Calculated properties

- SiF4 (I-43m), at 8 GPa: PET-OMat-S+D3(BJ) (machine-learned potential) frequency of the lowest Γ-point optical mode (negative values denote imaginary frequencies) 219.9 1/cm
- rhombohedral Ba3La2Y2O9 (R3, rhombohedral): HSE06 calculated band gap 4.5 eV
- ZrOHI (R-3m), at 2 GPa: PET-OMAD-S+D3(BJ) (machine-learned potential) frequency of the lowest Γ-point optical mode (negative values denote imaginary frequencies) 60.46 1/cm
- tetragonal W2Ge3 (I4/mmm, tetragonal): optPBE-vdW average DOS within approximately ±0.2 eV of the Fermi level 0.516 states/eV per atom